Calculated properties

With DFT (r2SCAN), we obtain for O migration by the interstitial mechanism in TaB2 [P6/mmm] (at the highest saddle for diffusion in three dimensions, O next to 2 B and 3 Ta) (remark: the real crystal is probably full of vacancies, unlike this ideal one) a vibrational quantum of O for the lower of two modes orthogonal to the reaction coordinate (rigid host) of 84 meV and a vibrational quantum of O for the higher of two modes orthogonal to the reaction coordinate (rigid host) of 84 meV.